DFT results

Y24Cu7CrO48 (space group P-1) by r²SCAN+U -> bulk modulus 150 GPa
ScCo6As4 (space group P-6m2) by r²SCAN -> shear modulus 84 GPa, Young's modulus 214 GPa
Na2MnF8(001) slab (space group Pnma) by r²SCAN+rVV10 (remark: the crystal distorts in a learned potential) -> semilocal electron affinity 8.11 eV, semilocal ionisation energy 8.82 eV
Nb3Ga(130) slab (space group P42/n) by r²SCAN+rVV10 -> work function 4.1 eV
Ca2SnBr6 (space group R-3m) by r²SCAN+rVV10 -> net magnetic moment 0.0 μB/atom
Zr3MnFe8 (space group R3m) by r²SCAN -> shear modulus 85 GPa, Young's modulus 212 GPa
InO (space group I4/mmm) by HSE -> calculated band gap 1.6 eV
Fe3Zn2 (space group P-1) by r²SCAN -> volume 12 Å³/atom
Ca4N2S(001) slab (space group Pnma) by HSE06, as a correction to r²SCAN+rVV10 -> ionisation energy by HSE06 at the most stable face 2.85 eV, electron affinity by HSE06 -0.16 eV
AgCdInS3 (space group I-42d) by G0W0 with spin-orbit coupling -> calculated band gap 1.7 eV
CuAuAl2O4 (space group P-6m2) by r²SCAN, averaged at 300 K, over all directions -> mean hole mass 0.83 mₑ
SrLa4ON4 (space group I4/mmm) by r²SCAN -> volume 18 Å³/atom
Hf5Si3 (space group P63/mcm) by r²SCAN+rVV10 -> density 11.15 g/cm³, energy above competing phases 38 meV/atom, cohesive energy 6.83 eV/atom, states at Fermi level 0.36 per eV per atom; vs experiment: density 10.837 g/cm³ (X-ray)
Er2CoAl4Ge2 (space group I4/mmm) by r²SCAN -> formation energy -0.7 eV/atom
ZrNb2SiC (space group Cmcm) by r²SCAN -> bulk modulus 204 GPa
TmNb2Fe9(0001) slab (space group R-3m) by RPBE -> adsorption energy of H by RPBE -0.709 eV
Th2Al3Si4 (space group Cmce), (010) surface by r²SCAN -> surface energy 0.9 J/m2
Ge3TeSe2 (space group P3m1), neutral missing Ge atom (V(Ge)) by r²SCAN+rVV10 -> change of the net moment by a vacancy 0.00 μB
Ti5ZnSb2(110) slab (space group I4/mcm) by the study of adsorption in HSE06 (starting from r²SCAN's structures) -> adsorption energy of CO by HSE06 -3.686 eV
Cu2GaBSe4 (space group I-4), (110) surface by HSE06, as a correction to r²SCAN+rVV10 -> ionisation energy by HSE06 5.65 eV, electron affinity by HSE06 at the most stable face 3.30 eV
Ba2PtCu (space group Amm2) by r²SCAN -> net magnetic moment 0.0 μB/atom
Ag2MgSiTe4 (space group I-42m) by r²SCAN+rVV10 -> formation energy -0.3 eV/atom
Ba3SiO5 (space group I4/mcm) by r²SCAN -> depth of the self-trapped hole's level 1.25 eV, hole self-trapping energy 0.504 eV
Sc3Sn (space group P63/mmc) by r²SCAN -> mean energy of a set of vacancies 1.49 eV